Calculations on the gas-phase dissociation Sn(hmds)2 → Sn(hmds) + hmds (hmds: bis(trimethylsilyl)amido) with B2GP-PLYP-D3(BJ)//ωB97X-D3(BJ) (remark: not checked against measurements) yield a bond cleavage energy at 0 K of 3.53 eV.